Computed values

Compound, Case, Theory, Remark, Result
"α-cristobalite SiO2(101) with 4.9 F per nm², then modified (O replaced by 2 F: 3.7 per nm²)", "recoil ejection of SiF3 from the surface, kick along the outward normal to the group SiF3 as a whole, which has 1 Si-O bond to the surface and whose Si lies 1.02 Å below the highest atom, 1.63 nm² cell at 0 K, one trajectory after a recoil of 10.96 eV, the departing fragment being the kicked atoms with any ligands that hung on them, less any that have broken away", r²SCAN molecular dynamics, -, magnetic moment within the departing fragment's atomic spheres (at 192.45 fs) 0.02 μB; magnetic moment within the departing fragment's atomic spheres (at 240.45 fs) 0.02 μB
F-terminated Si(100)-(2×1) (one F per dimer atom), "C atom (bonded to 3 H and N; C-N 1.47 Å; one of 2 alike) of intact adsorbed Sn(NMe2)4, areal coverage of 0.85 per square nanometer", HSE06 ΔSCF on r²SCAN+rVV10 geometries, "its lab check passed, but had no case like this; at best metastable, as a reacted form is lower", "core-level C 1s binding energy (from the vacuum level of the adsorbate-free surface, calibrated to one measured line) 291.77 eV"